{"compound": "Na2Ba3PaS6", "space_group": "C2/m", "method": "r2SCAN+rVV10", "hull distance [meV atom⁻¹]": 50, "atomisation energy per atom [eV per atom]": 4.90, "mass per unit volume [g/cm³]": 4.37, "formation energy per atom including spin-orbit coupling [eV per atom]": -2.045}
{"compound": "MnBr2F8", "space_group": "P-1", "method": "r2SCAN+rVV10", "hull distance [meV atom⁻¹]": 225, "atomisation energy per atom [eV per atom]": 2.66, "mass per unit volume [g/cm³]": 3.86}
{"compound": "LiUF5", "space_group": "I41/a", "method": "r2SCAN+U", "hull distance [meV atom⁻¹]": 0.0, "mass per unit volume [g/cm³]": 6.28}
{"compound": "CsCaErCl6", "space_group": "P312", "method": "r2SCAN+rVV10", "remark": "4f levels left out", "hull distance [meV atom⁻¹]": 34, "mass per unit volume [g/cm³]": 2.92}